Calculated properties

DFT (r2SCAN) predicts that a single N atom inserted into amorphous Ta₅₀Si₂₀N₃₀ (one cell, lowest-energy site, 5 × Ta at 2.08, 2.09, 2.12, 2.14, 2.15 Å) (remark: a learned potential made the glass) has a lowest of the three normal-mode frequencies of nitrogen in a rigid host of 480 1/cm, a vibrational wavenumber of N in the frozen host (intermediate of three modes) of 587 1/cm and a vibrational frequency ν_max of N (highest of 3 modes, fixed host) of 642 1/cm.
rev-vdW-DF2 predicts that an interstitial N atom in the subsurface layers of the Ni/Si-terminated NiSi(010) slab (axis convention b < a < c, θ(N) = 1.7 nm⁻², preferred site 0–2.15 Å deep) (remark: a host atom moved far off its site; metastable, as a structure with a displaced host atom lies lower) has a lowest of the three N normal-mode frequencies in a rigid host of 258 1/cm, a N local vibrational mode (LVM) frequency, middle of three, host frozen of 423 1/cm and a vibrational wavenumber of N in the frozen host (highest of its three modes) of 769 1/cm.